hexagonal zinc sulfide (started as wurtzite) was studied in TM, where its energy of formation equals -0.77 eV/atom. Measurements on ZnS (phase not stated) find a formation enthalpy of -206 kJ/mol (298 K).
Within B3LYP, SnPtS4 in P3m1 is found to have a computed band gap of 1.83 eV.